I/Si(111), coverage 5.2 I nm⁻², adsorbed on the clean 2×2 adatom/rest-atom reconstruction, removal of one surface atom as SiI4(g), cell area 1.53 nm² by HSE06//r2SCAN+rVV10 (remark: not checked against measurements; a rebuilt layer, which a real surface needn't reach; an upper bound) => removal energy (at the easiest site found, with any ligands taken from the surface) 5.94 eV